r2SCAN run on orthorhombic Hf2ZrPt3Ni3Zn3 (Imm2) finished: D(E) averaged from about 0.4 eV below to about 0.4 eV above EF = 0.579 states/eV per atom, maximum phonon frequency at Γ (simulation cell) = 212.0 cm-1
TPSS run on RbRuO3 (R-3m) finished: D(E) averaged from about 0.4 eV below to about 0.4 eV above EF = 0.365 states/eV per atom